Calculated properties

GGA-PBEsol gives the band of the C-C stretch of CH bonded to two C and Hf (one mode per cell) at the reacting site before the step O-H* + (O)2Hf(C5H5)(NMe2)* → (O)3Hf(C5H5)* + HNMe2 (earlier: HfCp(NMe2)3 binds at O-H and loses NMe2 as HNMe2, then the grafted group loses NMe2 as HNMe2 to another O-H) on OH-terminated amorphous SiO2 (4.1 OH nm⁻²) (simulation cell of 1.5 nm²) (remark: one small patch, and a learned potential made the glass) an average length of the stretching bonds of 1.419 Å.